First-principles data

N on O's site with added H near the interface of amorphous Al2O3 on amorphous InGa3Zn2O8, 6.3 Å into the amorphous InGa3Zn2O8 from interface 1; TASK (remark: one site in one model; a metastable level in HSE06; the same calculation in HSE06 missed its lab check); +1/0 CTL referenced to the VBM of amorphous InGa₃Zn₂O₈: 1.01 eV